Calculated properties

* NaNd3GeS7 (P6_3, No. 173): r2SCAN strongest IR peak position 234 cm⁻¹, integrated molar absorption coefficient of the strongest IR band 1718 km/mol, total infrared intensity 5062 km/mol, max. polar LO freq. 436 cm⁻¹